FeZrF6 (Fm-3m): theory against experiment

Lattice constant a: measured: 8.086 Å (ordered ReO3 type, cubic, 298 K) | calculated: DFT-PBEsol 8.092 Å; DFT-r2SCAN 8.109 Å